Simulation summary

formula	symmetry	case	experiment	theory	remark	result
CoRh2Pt	I-4m2	using the RuRh2Pt cell parameters	-	GGA-PBEsol	without LO-TO splitting	top optical phonon 208 cm⁻¹
BiGa2Al3As6	P3m1	-	-	HSE06 hybrid DFT	-	energy of formation -0.4 eV per atom
HgBe3Se3Te	P3m1	-	-	r²SCAN+rVV10	-	energy of formation -0.5 eV per atom
Rb2CsNbO4	I-42m	-	-	SG4	-	static permittivity 8
AgPb2Br5	C2/c	at 0.5 GPa	-	HSE06 hybrid DFT	-	calculated smallest direct gap 3.058 eV
Li2HgSiS2Se2	Fmm2	-	-	PET-MAD-S 1.6+D3(BJ) (machine-learned potential)	-	shear modulus (Hill average) 19.20 GPa; Young's modulus (Hill average) 50.00 GPa; Poisson's ratio (Hill average) 0.302; longitudinal speed of sound in a polycrystal 3.909 km/s; transverse speed of sound in a polycrystal 2.083 km/s; elastic Debye temperature 248.1 K
Hg5Se2Te3	I-4m2	using the Cd5Se2Te3 cell parameters	-	MVS	-	calculated smallest direct gap 0.699 eV
platinum digermanide (PtGe2)	Pnnm	(001) in-plane biaxial strain of -2%	-	GGA-PBEsol	-	lowest optical phonon at the zone centre (negative if imaginary) 73.07 cm⁻¹
Cr3Ir	Pm-3n	-	-	PBEsol+DMFT	-	largest lasting moment of a d shell in the paramagnet 0.483 μB; largest instantaneous moment of a d shell 2.060 μB; mass enhancement of the quasiparticles 1.444
hexagonal hafnium diboride	-	-	resistivity = 10 μΩ cm, resistivity = 9 μΩ cm (hexagonal)	GGA-PBEsol	doubtful	resistivity from phonons at 300 K (in the basal plane) 4.431 μΩ cm; resistivity from phonons at 300 K (along c) 5.504 μΩ cm; electron-phonon coupling constant λ 0.122
YScSn2	Amm2	-	-	HSE06 hybrid DFT	without LO-TO splitting	top optical phonon 205 cm⁻¹
Zr2TiS3H3Cl3	Cm	-	-	r²SCAN+D3(BJ)-ATM	-	energy of formation -1.5 eV per atom